Formula, Space group, System, Method, D(E) averaged from about 0.4 eV below to about 0.4 eV above EF [states/eV per atom]
famatinite-type Cu3AsSe4, -, "vanadium substituting for Cu (site 2 of 2), x_V = 6.67%", LDA, 0.386
CaPdCuZn, No. 160, "La substituting for Ca, substituted fraction x = 1/8", HSE, 0.350